Computed values

Task: estimate the RPBE on rescaled r²SCAN geometries result for brittle cleavage along a (100) sheet of Ru solutes occupying Cu lattice sites in copper (Cu) (Fm-3m, cubic) (ruthenium sheet concentration 3.92/nm², equivalent to 1 in every 4 primitive planar cells, neutral supercell, split at an interlayer distance of 1.79 Å) (remark: the same calculation in r2SCAN missed its lab check; may be of another magnetic state).
Answer: change in the relaxed work of separation per Ru atom (its segregation energy from the crystal to the new surface, negative if it embrittles) 0.68 eV and relative change in the relaxed work of separation (from the pure crystal's) 16.2 %